DFT results

Co2Si3P (P-4m2) / r2SCAN / EFG Vzz (Co): 2.32 ×10²¹ V/m² / electric field gradient asymmetry η at the cobalt nucleus: 0.94 / magnitude of CQ(Co): 23.6 MHz / max. NQR freq. (Co): 4.57 MHz / EFG Vzz (P): 0.04 ×10²¹ V/m² / electric field gradient asymmetry η at the phosphorus nucleus: 0.00